crystal	symmetry	theory	ordinary refractive index at 589 nm	refractive index nc at 589 nm
KNaThBr6	P-31c	r²SCAN+rVV10 shifted to the HSE06 gap	1.76	1.75
trigonal K3Li2CuF8	P-3m1	r²SCAN shifted to the HSE06 gap	1.69	1.80
tetragonal Mg6ZnCoO8	P4/mmm	r²SCAN+U shifted to the HSE06 gap	1.82	1.80
rhombohedral Cs2KGa3F12	R-3m	r²SCAN shifted to the HSE06 gap	1.45	1.46